Cd3S2Se (P3m1), +1% uniaxial strain along [0001] | PBEsol | calculated energy gap: 0.51 eV
Al2SeS, sheet | LDA | calculated lowest direct bandgap: 2.647 eV
SnHf$_{3}$Se$_{8}$ (#81) | PET-MAD-S 1.6 (machine-learned potential) | Hill shear modulus: 5.08 GPa | VRH-averaged elastic modulus E: 13.26 GPa | stiffness matrix element C11: 20.34 GPa | stiffness matrix element C12: 1.43 GPa | stiffness matrix element C13: 11.91 GPa | stiffness matrix element C33: 16.42 GPa
Ta2WCN2 (Pm), -1.2% biaxial strain in the (010) plane | PBE | length of lattice vector a: 5.125 Å | cell length b: 2.914 Å | c lattice constant: 5.189 Å | theoretical density: 14.42 g/cm3 | average nearest-neighbour interatomic distance: 2.073 Å | d$_{min}$(N–first shell): 2.026 Å